DFT results

With DD-r²SCAN, we obtain for a Pd_Si center in quartz (silicon dioxide) (#154) (net spin moment: 1 μB for charge -1, 0 μB for charge -2, metastable defect configuration for charge -1) (remark: a lower state was found) a (-/2-) level relative to the valence band maximum of 6.57 eV and a (-/2-) level's depth below the conduction band minimum of 4.01 eV.
With HISS, we obtain for Nb on Hf's site in monoclinic HfO2 (P21/c) (net spin 0 μB at charge +1 and 1 μB at charge 0) (remark: this method missed its lab check) a (+/0) level relative to the valence band maximum of 4.12 eV and a (+/0) level's depth below the conduction band minimum of 2.45 eV.
With r²SCAN, we obtain for a S_O center in MgO (magnesia) (lowest-energy structure taken separately for each charge) (remark: not checked against measurements) a (+/0) level relative to the valence band maximum of 0.12 eV, a pressure coefficient of the (+1/0) charge transition level with respect to the valence band edge of 2 meV/GPa and a ∂(E_CBM − ε(+1/0))/∂P of 59 meV/GPa.
Calculations on a N_Al center in AlN (aluminum nitride) (net spin moment: 1 μB for charge +3, 0 μB for charge +2, metastable defect configuration for charge +2) with HSE yield a (3+/2+) level relative to the valence band maximum of 0.55 eV and a (3+/2+) level's depth below the conduction band minimum of 5.05 eV.
With r²SCAN with HSE06 band edges + a polaron self-interaction correction, we obtain for a Gd_Zr center in HfZrO4 (HZO) (#65) (remark: the host's gap may be too narrow; this method missed its lab check; 4f levels left out) a (0/-) level relative to the valence band maximum of 0.54 eV and a (0/-) level's depth below the conduction band minimum of 4.76 eV.
Calculations on N on an outer site of S in free-standing monolayer TiS3 with dielectric-dependent range-separated hybrid r²SCAN (remark: such values missed their lab check) yield a (+/0) level relative to the valence band maximum of -0.14 eV, a (+/0) level's depth below the conduction band minimum of 1.65 eV, a CTL (+1/0) w.r.t. vacuum of -6.17 eV, a (0/-) level relative to the valence band maximum of 0.77 eV, a (0/-) level's depth below the conduction band minimum of 0.74 eV and a CTL (0/-1) w.r.t. vacuum of -5.26 eV.
Calculations on interstitial O in rutile SnO2 (P42/mnm) (in its lowest form at each charge) with r²SCAN (remark: one charge would lose its carrier to a band; not checked against measurements) yield a (2+/+) level relative to the valence band maximum of -0.64 eV, a pressure coefficient of the (+2/+1) charge transition level with respect to the valence band edge of 5 meV/GPa and a ∂(E_CBM − ε(+2/+1))/∂P of 49 meV/GPa.
Calculations on molybdenum interstitial embedded in the layer of an unsupported 2H-WSe2 monolayer with dielectric-dependent range-separated hybrid r²SCAN (remark: the same atoms are lower as another defect; such values missed their lab check) yield a (+/0) level relative to the valence band maximum of 0.83 eV, a (+/0) level's depth below the conduction band minimum of 1.75 eV, a CTL (+1/0) w.r.t. vacuum of -4.94 eV, a (0/-) level relative to the valence band maximum of 2.11 eV, a (0/-) level's depth below the conduction band minimum of 0.47 eV and a CTL (0/-1) w.r.t. vacuum of -3.66 eV.
Calculations on vanadium on Mo's site in free-standing monolayer 2H-MoS2 with HSE (remark: such values missed their lab check) yield a (+/0) level relative to the valence band maximum of -0.10 eV, a (+/0) level's depth below the conduction band minimum of 2.33 eV, a CTL (+1/0) w.r.t. vacuum of -6.48 eV, a (0/-) level relative to the valence band maximum of 0.77 eV, a (0/-) level's depth below the conduction band minimum of 1.46 eV and a CTL (0/-1) w.r.t. vacuum of -5.61 eV.
Calculations on a Mo_Si center in β-silicon carbide (lowest-energy structure taken separately for each charge) with HSE (remark: not checked against measurements) yield a (2+/+) level relative to the valence band maximum of 0.62 eV, a pressure coefficient of the (+2/+1) charge transition level with respect to the valence band edge of 6 meV/GPa and a ∂(E_CBM − ε(+2/+1))/∂P of -9 meV/GPa.
With r²SCAN with HSE06 band edges, we obtain for a Ru_Y center in YAG (yttrium aluminum garnet) (#230) (remark: less sure for a partly filled d or f shell; the host's gap may be too narrow) a (2+/+) level relative to the valence band maximum of 1.35 eV, a (2+/+) level's depth below the conduction band minimum of 4.90 eV, a (+/0) level relative to the valence band maximum of 2.53 eV, a (+/0) level's depth below the conduction band minimum of 3.72 eV, a (0/-) level relative to the valence band maximum of 3.72 eV and a (0/-) level's depth below the conduction band minimum of 2.53 eV.
Calculations on a freestanding SnO monolayer with two adjacent O vacancies in the same O plane with r²SCAN+rVV10+SOC (remark: an unsure charge correction; such values missed their lab check) yield a (2+/+) level relative to the valence band maximum of 0.76 eV, a (2+/+) level's depth below the conduction band minimum of 2.64 eV and a CTL (+2/+1) w.r.t. vacuum of -5.10 eV.
Calculations on C on B's site beside a vacancy of N in free-standing monolayer h-BN with rev-vdW-DF2 (remark: such values missed their lab check) yield a (2+/+) level relative to the valence band maximum of -1.24 eV, a CTL (+2/+1) w.r.t. vacuum of -7.22 eV, a (+/0) level relative to the valence band maximum of 0.90 eV, a CTL (+1/0) w.r.t. vacuum of -5.08 eV, a (0/-) level relative to the valence band maximum of 4.28 eV and a CTL (0/-1) w.r.t. vacuum of -1.70 eV.
Calculations on the O adatom on free-standing monolayer SnSe (puckered) with rev-vdW-DF2 (remark: a carrier spreads over the cell; the same atoms are lower as another defect; one charge is never the lowest in HSE06 (negative U); an unsure charge correction; its spin or shape changed in this method; such values missed their lab check) yield a (-/2-) level relative to the valence band maximum of 0.43 eV, a (-/2-) level's depth below the conduction band minimum of 0.58 eV and a CTL (-1/-2) w.r.t. vacuum of -4.10 eV.
With r²SCAN with HSE06 band edges, we obtain for B on O's site in HfSiO4 (I41/amd) (remark: the host's gap may be too narrow) a (2-/3-) level relative to the valence band maximum of 5.70 eV and a (2-/3-) level's depth below the conduction band minimum of 1.54 eV.
Calculations on Ag_Pt in free-standing monolayer 1T-PtS2 with r²SCAN+rVV10 (remark: such values missed their lab check) yield a (-/2-) level relative to the valence band maximum of 2.67 eV, a (-/2-) level's depth below the conduction band minimum of -0.61 eV and a CTL (-1/-2) w.r.t. vacuum of -4.01 eV.
Calculations on Se on O's site in hexagonal La2O3 (P-3m1) (on the 1a site with 6 La + 6 O neighbours at a mean 2.94 Å) with HSE (remark: not converged with the cell's size; r2SCAN misplaces the host's 4f levels; the host's gap may be too narrow) yield a (0/-) level relative to the valence band maximum of 4.93 eV and a (0/-) level's depth below the conduction band minimum of 0.34 eV.
Calculations on an Ir_Ta center in B-tantala with G0W0@r²SCAN + r²SCAN relaxation energies (remark: spin-orbit coupling matters here, and is left out; less sure for a partly filled d or f shell; the carriers may be the host's own; a charge may not be stable; the host's gap is unsure; a doubtful quasiparticle; not converged with the cell's size; not checked against measurements) yield a (4+/3+) level relative to the valence band maximum of 0.27 eV.
With HSE, we obtain for H_int inside the layer in free-standing InSe monolayer (remark: such values missed their lab check) a (+/-) level relative to the valence band maximum of 1.60 eV, a (+/-) level's depth below the conduction band minimum of 0.67 eV and a CTL (+1/-1) w.r.t. vacuum of -4.84 eV.
With r²SCAN with HSE06 band edges, we obtain for a Br_Si center in Si (silicon) a (+/0) level relative to the valence band maximum of 0.91 eV and a (+/0) level's depth below the conduction band minimum of 0.23 eV.
With HSE, we obtain for a Re_Al center in sapphire (aluminum oxide) (remark: spin-orbit coupling matters here, and is left out; less sure for a partly filled d or f shell; the host's gap may be too narrow) a (3+/2+) level relative to the valence band maximum of 1.17 eV, a (3+/2+) level's depth below the conduction band minimum of 6.94 eV, a (2+/+) level relative to the valence band maximum of 1.95 eV, a (2+/+) level's depth below the conduction band minimum of 6.16 eV, a (+/0) level relative to the valence band maximum of 4.71 eV and a (+/0) level's depth below the conduction band minimum of 3.40 eV.
Calculations on interstitial F in α-TeO2 (P41212) with G0W0@r²SCAN + r²SCAN relaxation energies (remark: a lower state may be missing; the host's gap may be too narrow; the carriers probably lie mostly on the host's atoms; not converged with the cell's size; not checked against measurements) yield a (+/-) level relative to the valence band maximum of 1.48 eV.
With r²SCAN with HSE06 band edges, we obtain for a W_Ga center in ZnInGaO4 (indium gallium zinc oxide) (#160) (remark: spin-orbit coupling matters here, and is left out; less sure for a partly filled d or f shell; an unsure finite-size correction; the host's gap may be too narrow) a (3+/2+) level relative to the valence band maximum of 2.15 eV and a (3+/2+) level's depth below the conduction band minimum of 0.88 eV.
With HSE, we obtain for Pt on Ga's site in wurtzite GaN (P63mc) (remark: spin-orbit coupling matters here, and is left out; less sure for a partly filled d or f shell; the host's gap may be too narrow) a (2+/+) level relative to the valence band maximum of 0.47 eV, a (2+/+) level's depth below the conduction band minimum of 2.74 eV, a (+/0) level relative to the valence band maximum of 0.97 eV, a (+/0) level's depth below the conduction band minimum of 2.24 eV, a (0/-) level relative to the valence band maximum of 2.38 eV and a (0/-) level's depth below the conduction band minimum of 0.83 eV.
Calculations on the V_C–H_i pair in C (carbon) (#227) (lowest-energy structure taken separately for each charge) with r²SCAN yield a (+/0) level relative to the valence band maximum of 0.19 eV, a pressure coefficient of the (+1/0) charge transition level with respect to the valence band edge of 0 meV/GPa and a ∂(E_CBM − ε(+1/0))/∂P of 5 meV/GPa.
Calculations on tin atom replacing tungsten next to a missing sulfur atom in a free-standing 2H-WS2 monolayer with dielectric-dependent range-separated hybrid r²SCAN (remark: such values missed their lab check) yield a (-/2-) level relative to the valence band maximum of 2.58 eV, a (-/2-) level's depth below the conduction band minimum of 0.34 eV and a CTL (-1/-2) w.r.t. vacuum of -3.85 eV.
With HSE, we obtain for a Sc_Zr center in polar orthorhombic zirconium dioxide (remark: less sure for a partly filled d or f shell; the host's gap may be too narrow; not checked against measurements) a (+/-) level relative to the valence band maximum of 1.10 eV and a (+/-) level's depth below the conduction band minimum of 4.43 eV.
With HSE06 on r²SCAN geometries, we obtain for an extra Al atom in amorphous SiO2 of ordinary density, built by bond switching (mean over cells' lowest sites) (remark: not checked against measurements; the glass is a bond-switching model) a (3+/+) level relative to the valence band maximum of 2.55 eV and a (+/0) level relative to the valence band maximum of 4.79 eV.
Calculations on a Cr_Ge center in Ge (germanium) with DD-RSH-CAM (remark: an unsure finite-size correction; spin-orbit coupling matters here, and is left out; less sure for a partly filled d or f shell; a charge may not be stable; this method missed its lab check) yield a (-/2-) level relative to the valence band maximum of 0.68 eV and a (-/2-) level's depth below the conduction band minimum of 0.04 eV. Experiment gives Ge (Fd-3m) a defect level above the valence band of 0.12 eV (for Cr, acceptor, second of two levels) and a defect level below the conduction band of 0.364 eV (single crystal, for Cr, substitutional, acceptor, 2-/3-, apparent activation energy, DLTS).
With HSE, we obtain for interstitial Mo in B-Nb2O5 (C2/c) (remark: a lower state may be missing; the guest may have taken a host atom's site; less sure for a partly filled d or f shell; an unsure finite-size correction; the host's gap is unsure; this method missed its lab check) a (6+/5+) level relative to the valence band maximum of 1.79 eV and a (6+/5+) level's depth below the conduction band minimum of 2.38 eV.
With r²SCAN with HSE06 band edges + a polaron self-interaction correction, we obtain for Ir on Al's site in zinc-blende AlAs (F-43m) (remark: spin-orbit coupling matters here, and is left out; less sure for a partly filled d or f shell) a (+/0) level relative to the valence band maximum of 0.86 eV and a (+/0) level's depth below the conduction band minimum of 1.23 eV.
Calculations on interstitial O in a non-crystalline In-Ga-Zn mixed oxide (In:Ga:Zn = 1:3:6 by moles of metal) (at a site where it rests at charge 0 as a peroxide ion, with O bonded to Ga at 1.95 Å, Zn at 2.00 Å, Zn at 2.23 Å, and O bonded to In at 2.31 Å, In at 2.36 Å) with r²SCAN (remark: a learned potential made the glass; not checked against measurements, and a related check on crystals missed; one site in one model; includes a lasting rearrangement of the glass) yield a (0/2-) level relative to the valence band maximum of 0.46 eV.